Simulation summary

Crystal & Symmetry & Functional & ΔEf [eV per atom] \\
\hline
tetragonal CsLiMnS2 & #119 & HSE06 hybrid DFT & -1.4 \\
triclinic Co2Zr2TaN5 & #2 & r2SCAN meta-GGA & -1.0 \\
triclinic AuSnBO4 & #1 & r2SCAN+rVV10 & -1.7 \\
tetragonal VGaSi2 & #129 & r2SCAN meta-GGA & -0.1 \\
tetragonal Cr2MnGe & #129 & r2SCAN meta-GGA & -0.1 \\
Fe2CO2F6 & Ima2 & r2SCAN+rVV10 & -2.3 \\
monoclinic HfZrSnO6 & #14 & r2SCAN+rVV10 & -3.1 \\
rhombohedral YCuAlP & #160 & r2SCAN+rVV10 & -0.6 \\
LiAgAl2S4 & I-4 & r2SCANh & -1.2 \\
cubic LiVCoGe & #216 & r2SCAN meta-GGA & -0.2 \\
orthorhombic Lu2NiO5 & #19 & r2SCAN+U & -2.8 \\
Mg5CBi2 & Pnma & r2SCAN+rVV10 & -0.2 \\
AgCoF5 & C2/c & r2SCAN+U & -1.8 \\
tetragonal ScMnInBi3 & #129 & r2SCAN+rVV10 & -0.2 \\
tetragonal CeThO4 & #141 & r2SCAN meta-GGA & -3.9 \\
triclinic PtAlNbO6 & #1 & r2SCAN meta-GGA & -2.2 \\
MgBeO2 & Pmn21 & r2SCAN meta-GGA & -2.9 \\
monoclinic Hf2SiO6 & #15 & r2SCAN meta-GGA & -3.4 \\
tetragonal BaZnSb2O5 & #120 & r2SCAN meta-GGA & -1.8 \\
orthorhombic HfPt4Al & #38 & r2SCAN meta-GGA & -1.0 \\
trigonal FePtIrTe5 & #156 & r2SCAN meta-GGA & -0.3 \\
rhombohedral LaBiO2 & #166 & r2SCAN+rVV10 & -2.5 \\
trigonal Li4O & #164 & r2SCAN meta-GGA & -1.2 \\
rhombohedral Ru3Te5 & #166 & r2SCAN+rVV10 & 0.0 \\